DFT results

amorphous InGaZnO4, H atom (of a hydroxyl; nearest O at 0.988 and 1.87 Å; its O has Ga at 1.90 Å (which has 4 O), In at 2.25 Å (6 O)) at interstitial H (charge -1; as a hydroxyl; nearest metals Ga at 2.4 Å, In at 2.6 Å, Ga at 2.7 Å, Zn at 2.8 Å and In at 3.3 Å); LAK on r²SCAN geometries (remark: such values missed their lab check, which had only other elements; a learned potential made the glass; it may ionize in a larger cell; metals trap two of the electrons, and in HSE06 such forms are almost never as stable as charge +1); ²H quadrupole coupling constant C_Q 0.229 MHz; EFG tensor asymmetry 0.09
amorphous In-Ga-Zn-O (In:Ga:Zn = 1:1:2), H atom (of a hydroxyl; nearest O at 0.986 and 1.91 Å; its O has Ga at 2.07 Å (which has 5 O), In at 2.21 Å (6 O), In at 2.46 Å (5 O)) at interstitial H (charge -1; as a hydroxyl; nearest metals Ga at 2.5 Å, In at 2.7 Å, Ga at 2.8 Å, In at 3.0 Å and Zn at 3.1 Å); LAK on r²SCAN geometries (remark: such values missed their lab check, which had only other elements; a learned potential made the glass; the structure isn't a minimum in HSE06; metals trap two of the electrons, and in HSE06 such forms are almost never as stable as charge +1; includes a lasting rearrangement of the glass); ²H quadrupole coupling constant C_Q 0.235 MHz; EFG tensor asymmetry 0.04
a-In-Ga-O (cation ratio In:Ga = 2:1), H atom (neighbours In at 1.88 Å (which has 5 O), In at 1.96 Å (5 O); nearest O at 2.54 and 2.58 Å; H at 2.28 Å) at an O vacancy holding two H (charge 0; as two H on metals; the missing O was bonded to 3 In and 1 Ga; nearest metals Ga at 1.9 Å, In at 2.2 Å, In at 2.3 Å, In at 2.5 Å and In at 3.4 Å); HSE06 on r²SCAN geometries (remark: such values missed their lab check, which had only other elements; a learned potential made the glass); ²H quadrupole coupling constant C_Q 0.044 MHz; EFG tensor asymmetry 0.66
a-In-Ga-O (cation ratio In:Ga = 1:1), H atom (of a hydroxyl; nearest O at 0.969 and 2.47 Å; its O has Ga at 1.92 Å (which has 5 O), In at 2.21 Å (6 O), In at 2.52 Å (6 O)) at interstitial H (charge +1; as a hydroxyl; nearest metals Ga at 2.4 Å, In at 2.6 Å, Ga at 2.9 Å, In at 3.0 Å and In at 3.2 Å); LAK on r²SCAN geometries (remark: such values missed their lab check, which had only other elements; a learned potential made the glass); ²H quadrupole coupling constant C_Q 0.290 MHz; EFG tensor asymmetry 0.05
amorphous In-Ga-Zn-O (In:Ga:Zn = 2:1:1), H atom (of a hydroxyl; nearest O at 0.979 and 1.69 Å; its O has Zn at 1.91 Å (which has 4 O), Zn at 2.00 Å (3 O)) at interstitial H (charge -1; as a hydroxyl; nearest metals Zn at 2.5 Å, Zn at 2.6 Å, In at 2.6 Å, In at 2.8 Å and Ga at 2.8 Å); r2SCAN meta-GGA (remark: such values missed their lab check, which had only other elements; a learned potential made the glass; metals trap two of the electrons, and in HSE06 such forms are almost never as stable as charge +1; includes a lasting rearrangement of the glass); ²H quadrupole coupling constant C_Q 0.238 MHz; EFG tensor asymmetry 0.08
amorphous In-Ga-Zn-O (In:Ga:Zn = 3:1:2), H atom (neighbours Zn at 1.63 Å (which has 3 O), Ga at 1.91 Å (4 O), In at 2.33 Å (3 O); nearest O at 2.43 and 2.56 Å) at an O vacancy holding one H (charge -1; as H on metal; the missing O was bonded to 2 In, 1 Ga and 1 Zn; nearest metals Zn at 1.9 Å, Ga at 2.0 Å, In at 2.1 Å, In at 2.4 Å and Ga at 3.4 Å); LAK on r²SCAN geometries (remark: such values missed their lab check, which had only other elements; a learned potential made the glass; it may ionize in a larger cell; metals trap two of the electrons, and in HSE06 such forms are almost never as stable as charge +1); ²H quadrupole coupling constant C_Q 0.051 MHz; EFG tensor asymmetry 0.70
amorphous In-Ga-Zn-O (In:Ga:Zn = 1:3:2), H atom (neighbours Ga at 1.62 Å (which has 3 O), Zn at 2.16 Å (5 O), Zn at 2.18 Å (4 O); nearest O at 2.56 and 2.59 Å) at an O vacancy holding one H (charge +1; as H on metal; the missing O was bonded to 1 Ga and 3 Zn; nearest metals Ga at 1.7 Å, Zn at 2.1 Å, Zn at 2.1 Å, Zn at 2.3 Å and Ga at 3.0 Å); r2SCAN meta-GGA (remark: such values missed their lab check, which had only other elements; a learned potential made the glass); ²H quadrupole coupling constant C_Q 0.058 MHz; EFG tensor asymmetry 0.12
amorphous In-Ga-Zn-O (In:Ga:Zn = 10:1:1), H atom (of a hydroxyl; nearest O at 1.033 and 1.49 Å; its O has Ga at 1.99 Å (which has 5 O), In at 2.23 Å (4 O), In at 2.33 Å (6 O)) at an O vacancy holding two H (charge +2; as one H on metal and a hydroxyl; the missing O was bonded to 3 In and 1 Zn; nearest metals In at 1.9 Å, In at 2.3 Å, Zn at 2.6 Å, In at 2.8 Å and In at 3.4 Å); r2SCAN meta-GGA (remark: such values missed their lab check, which had only other elements; a learned potential made the glass); ²H quadrupole coupling constant C_Q 0.127 MHz; EFG tensor asymmetry 0.04
amorphous In-Ga-Zn-O (In:Ga:Zn = 1:1:4), H atom (neighbours Ga at 1.84 Å (which has 3 O), Ga at 1.87 Å (3 O), Zn at 2.01 Å (4 O); nearest O at 2.80 and 2.80 Å) at an O vacancy holding one H (charge +1; as H on metal; the missing O was bonded to 2 Ga and 1 Zn; nearest metals Zn at 1.9 Å, Ga at 1.9 Å, Ga at 1.9 Å, Ga at 3.2 Å and Ga at 3.4 Å); HSE06 on r²SCAN geometries (remark: such values missed their lab check, which had only other elements; a learned potential made the glass); ²H quadrupole coupling constant C_Q -0.039 MHz; EFG tensor asymmetry 0.80
amorphous In-Ga oxide (In:Ga = 3:1), H atom (neighbours In at 1.88 Å (which has 5 O), In at 2.16 Å (5 O), In at 2.44 Å (5 O); nearest O at 2.55 and 2.58 Å) at an O vacancy holding one H (charge +1; as H on metal; the missing O was bonded to 4 In; nearest metals In at 2.0 Å, In at 2.4 Å, In at 2.5 Å, In at 2.6 Å and In at 3.2 Å); HSE06 on r²SCAN geometries (remark: such values missed their lab check, which had only other elements; a learned potential made the glass; the sign means little, as η is near 1); ²H quadrupole coupling constant C_Q -0.027 MHz; EFG tensor asymmetry 0.92
amorphous In-Ga-Zn oxide (In:Ga:Zn = 3:1:1), H atom (neighbours In at 1.82 Å (which has 4 O), In at 1.93 Å (5 O); nearest O at 2.64 and 2.68 Å) at an O vacancy holding one H (charge +1; as H on metal; the missing O was bonded to 1 In and 3 Zn; nearest metals Zn at 2.0 Å, Zn at 2.1 Å, Zn at 2.4 Å, In at 2.5 Å and In at 3.0 Å); LAK on r²SCAN geometries (remark: such values missed their lab check, which had only other elements; a learned potential made the glass); ²H quadrupole coupling constant C_Q 0.065 MHz; EFG tensor asymmetry 0.24
amorphous In-Ga-Zn-O (In:Ga:Zn = 4:2:3), H atom (neighbours In at 1.75 Å (which has 4 O), In at 2.09 Å (5 O); nearest O at 2.41 and 2.52 Å) at interstitial H (charge -1; as H on metal; nearest metals In at 1.7 Å, In at 2.1 Å, Zn at 2.9 Å, Ga at 3.0 Å and In at 3.1 Å); LAK on r²SCAN geometries (remark: such values missed their lab check, which had only other elements; a learned potential made the glass; usually not the lowest form at this charge); ²H quadrupole coupling constant C_Q 0.070 MHz; EFG tensor asymmetry 0.14
amorphous In-Ga-Zn-O (In:Ga:Zn = 5:1:3), H atom (neighbours In at 1.76 Å (which has 5 O), Ga at 2.04 Å (4 O); nearest O at 2.49 and 2.54 Å) at interstitial H (charge -1; as H on metal; nearest metals In at 1.8 Å, Ga at 2.0 Å, Ga at 2.6 Å, Zn at 2.8 Å and In at 3.4 Å); LAK on r²SCAN geometries (remark: such values missed their lab check, which had only other elements; a learned potential made the glass; usually not the lowest form at this charge); ²H quadrupole coupling constant C_Q 0.066 MHz; EFG tensor asymmetry 0.21
amorphous In-Ga-Zn-O (In:Ga:Zn = 1:3:6), H atom (neighbours In at 1.73 Å (which has 4 O), Zn at 2.00 Å (4 O); nearest O at 2.29 and 2.77 Å) at an O vacancy holding one H (charge -1; as H on metal; the missing O was bonded to 1 In and 2 Zn; nearest metals Zn at 1.8 Å, In at 2.1 Å, Zn at 2.8 Å, Zn at 2.8 Å and Zn at 3.0 Å); LAK on r²SCAN geometries (remark: such values missed their lab check, which had only other elements; a learned potential made the glass; it may ionize in a larger cell; metals trap two of the electrons, and in HSE06 such forms are almost never as stable as charge +1); ²H quadrupole coupling constant C_Q 0.060 MHz; EFG tensor asymmetry 0.17
amorphous form of Ga2O3, H atom (neighbours Ga at 1.55 Å (which has 3 O), Ga at 1.93 Å (4 O); nearest O at 2.42 and 2.47 Å) at an O vacancy holding one H (charge -1; as H on metal; the missing O was bonded to 3 Ga; nearest metals Ga at 1.3 Å, Ga at 1.6 Å, Ga at 2.6 Å, Ga at 3.5 Å and Ga at 3.5 Å); HSE06 on r²SCAN geometries (remark: such values missed their lab check, which had only other elements; a learned potential made the glass; metals trap two of the electrons, and in HSE06 such forms are almost never as stable as charge +1); ²H quadrupole coupling constant C_Q 0.103 MHz; EFG tensor asymmetry 0.03
a-In-Zn-O (cation ratio In:Zn = 1:2), H atom (neighbours In at 1.79 Å (which has 4 O), In at 2.16 Å (5 O), In at 2.44 Å (3 O); nearest O at 2.60 and 2.72 Å) at an O vacancy holding one H (charge -1; as H on metal; the missing O was bonded to 4 In; nearest metals In at 1.9 Å, In at 2.2 Å, In at 2.3 Å, In at 2.7 Å and Zn at 2.9 Å); HSE06 on r²SCAN geometries (remark: such values missed their lab check, which had only other elements; a learned potential made the glass; it may ionize in a larger cell; metals trap two of the electrons, and in HSE06 such forms are almost never as stable as charge +1); ²H quadrupole coupling constant C_Q 0.061 MHz; EFG tensor asymmetry 0.19